At the r2SCAN + Boltzmann transport with a constant relaxation time level, Rh3Te2 in Cmcm (r2SCAN-optimized geometry with lattice parameters a < c < b) (remark: this method missed its lab check on Hall coefficients for a constant mean free path; the mean Hall coefficient's sign depends on the scattering that is assumed; so anisotropic that a polycrystal's value can lie far from the mean) shows an ordinary weak-field Hall coefficient at 295 K (negative if electron-like) (field along a) of -4.12 ×10⁻¹⁰ m³/C, an ordinary weak-field Hall coefficient at 295 K (negative if electron-like) (field along b) of 3.15 ×10⁻¹⁰ m³/C, an ordinary weak-field Hall coefficient at 295 K (negative if electron-like) (field along c) of 1.97 ×10⁻¹⁰ m³/C and an ordinary weak-field Hall coefficient at 295 K (negative if electron-like) (averaged over directions) of 0.335 ×10⁻¹⁰ m³/C.

At the PBEsol + Boltzmann transport with a constant mean free path level, Hf5CuSb3 in P6_3/mcm (r2SCAN-relaxed structure) (remark: the same calculation in r2SCAN missed its lab check; so anisotropic that a polycrystal's value can lie far from the mean) shows an ordinary weak-field Hall coefficient at 295 K (negative if electron-like) (field along a) of 3.71 ×10⁻¹⁰ m³/C, an ordinary weak-field Hall coefficient at 295 K (negative if electron-like) (field along c) of -24.8 ×10⁻¹⁰ m³/C and an ordinary weak-field Hall coefficient at 295 K (negative if electron-like) (averaged over directions) of -5.79 ×10⁻¹⁰ m³/C.

At the r2SCAN + Boltzmann transport with a constant mean free path level, LaRhIn5 in P4/mmm (r2SCAN structure) (remark: this method missed its lab check; the bands' parts of the mean Hall coefficient nearly cancel, so unequal scattering could change even its sign) shows an ordinary weak-field Hall coefficient at 295 K (negative if electron-like) (field along a) of 1.70 ×10⁻¹⁰ m³/C, an ordinary weak-field Hall coefficient at 295 K (negative if electron-like) (field along c) of -5.03 ×10⁻¹⁰ m³/C and an ordinary weak-field Hall coefficient at 295 K (negative if electron-like) (averaged over directions) of -0.547 ×10⁻¹⁰ m³/C.

At the LAK + Boltzmann transport with a constant relaxation time level, LuTe3 in Cmcm (r2SCAN-optimized geometry with lattice parameters a < c < b) (remark: the same calculation in r2SCAN missed its lab check on Hall coefficients for a constant mean free path; without dispersion, so weakly bound layers or chains may lie too far apart; so anisotropic that a polycrystal's value can lie far from the mean; numerically unsure, as it hardly conducts in one direction) shows an ordinary weak-field Hall coefficient at 295 K (negative if electron-like) (field along a) of -4.59 ×10⁻¹⁰ m³/C, an ordinary weak-field Hall coefficient at 295 K (negative if electron-like) (field along b) of 0.688 ×10⁻¹⁰ m³/C, an ordinary weak-field Hall coefficient at 295 K (negative if electron-like) (field along c) of -8.64 ×10⁻¹⁰ m³/C and an ordinary weak-field Hall coefficient at 295 K (negative if electron-like) (averaged over directions) of -4.18 ×10⁻¹⁰ m³/C.

According to PBEsol + Boltzmann transport with a constant relaxation time, ScNi in Pm-3m (r2SCAN-relaxed structure) (remark: the same calculation in r2SCAN missed its lab check on Hall coefficients for a constant mean free path) has an ordinary weak-field Hall coefficient at 295 K (negative if electron-like) of -0.461 ×10⁻¹⁰ m³/C.

At the r2SCAN + Boltzmann transport with a constant mean free path level, YRuGa3 in Pm-3m (r2SCAN-relaxed structure) (remark: this method missed its lab check; the mean Hall coefficient's sign depends on the scattering that is assumed; the bands' parts of the mean Hall coefficient nearly cancel, so unequal scattering could change even its sign) shows an ordinary weak-field Hall coefficient at 295 K (negative if electron-like) of 2.44 ×10⁻¹⁰ m³/C.

At the PBEsol + Boltzmann transport with a constant relaxation time level, SrPd2P2 in I4/mmm (r2SCAN-relaxed structure) (remark: the same calculation in r2SCAN missed its lab check on Hall coefficients for a constant mean free path; the mean Hall coefficient's sign depends on the scattering that is assumed) shows an ordinary weak-field Hall coefficient at 295 K (negative if electron-like) (field along a) of -0.444 ×10⁻¹⁰ m³/C, an ordinary weak-field Hall coefficient at 295 K (negative if electron-like) (field along c) of 0.399 ×10⁻¹⁰ m³/C and an ordinary weak-field Hall coefficient at 295 K (negative if electron-like) (averaged over directions) of -0.163 ×10⁻¹⁰ m³/C.

According to r2SCAN + Boltzmann transport with a constant mean free path, La2Ir3Ge5 in Ibam (r2SCAN-relaxed structure, c < a < b) (remark: this method missed its lab check; the bands' parts of the mean Hall coefficient nearly cancel, so unequal scattering could change even its sign) has an ordinary weak-field Hall coefficient at 295 K (negative if electron-like) (field along a) of 3.54 ×10⁻¹⁰ m³/C, an ordinary weak-field Hall coefficient at 295 K (negative if electron-like) (field along b) of -3.68 ×10⁻¹⁰ m³/C, an ordinary weak-field Hall coefficient at 295 K (negative if electron-like) (field along c) of 11.0 ×10⁻¹⁰ m³/C and an ordinary weak-field Hall coefficient at 295 K (negative if electron-like) (averaged over directions) of 3.61 ×10⁻¹⁰ m³/C.

At the PBEsol + Boltzmann transport with a constant relaxation time level, Zr5AgSb3 in P63/mcm (r2SCAN structure) (remark: the same calculation in r2SCAN missed its lab check on Hall coefficients for a constant mean free path; so anisotropic that a polycrystal's value can lie far from the mean) shows an ordinary weak-field Hall coefficient at 295 K (negative if electron-like) (field along a) of -3.53 ×10⁻¹⁰ m³/C, an ordinary weak-field Hall coefficient at 295 K (negative if electron-like) (field along c) of -22.9 ×10⁻¹⁰ m³/C and an ordinary weak-field Hall coefficient at 295 K (negative if electron-like) (averaged over directions) of -10.0 ×10⁻¹⁰ m³/C.

According to LAK + Boltzmann transport with a constant relaxation time, Zr2CuGe4 in Cmcm (r2SCAN structure, axes c < a < b) (remark: the same calculation in r2SCAN missed its lab check on Hall coefficients for a constant mean free path; so anisotropic that a polycrystal's value can lie far from the mean) has an ordinary weak-field Hall coefficient at 295 K (negative if electron-like) (field along a) of 10.4 ×10⁻¹⁰ m³/C, an ordinary weak-field Hall coefficient at 295 K (negative if electron-like) (field along b) of 0.083 ×10⁻¹⁰ m³/C, an ordinary weak-field Hall coefficient at 295 K (negative if electron-like) (field along c) of 11.0 ×10⁻¹⁰ m³/C and an ordinary weak-field Hall coefficient at 295 K (negative if electron-like) (averaged over directions) of 7.15 ×10⁻¹⁰ m³/C.

At the r2SCAN+SOC + Boltzmann transport with a constant mean free path level, La7Ir3 in P6_3mc (r2SCAN-relaxed structure) (remark: the same calculation in r2SCAN missed its lab check) shows an ordinary weak-field Hall coefficient at 295 K (negative if electron-like) (field along a) of 5.43 ×10⁻¹⁰ m³/C, an ordinary weak-field Hall coefficient at 295 K (negative if electron-like) (field along c) of -4.84 ×10⁻¹⁰ m³/C and an ordinary weak-field Hall coefficient at 295 K (negative if electron-like) (averaged over directions) of 2.01 ×10⁻¹⁰ m³/C.

According to PBEsol + Boltzmann transport with a constant mean free path, SrCuP in P6_3/mmc (r2SCAN-relaxed structure) (remark: the same calculation in r2SCAN missed its lab check; it has a gap, or nearly one, in some functional, so may be no metal; the mean Hall coefficient's sign depends on the scattering that is assumed; so anisotropic that a polycrystal's value can lie far from the mean) has an ordinary weak-field Hall coefficient at 295 K (negative if electron-like) (field along a) of -37.5 ×10⁻¹⁰ m³/C, an ordinary weak-field Hall coefficient at 295 K (negative if electron-like) (field along c) of 9.34 ×10⁻¹⁰ m³/C and an ordinary weak-field Hall coefficient at 295 K (negative if electron-like) (averaged over directions) of -21.9 ×10⁻¹⁰ m³/C.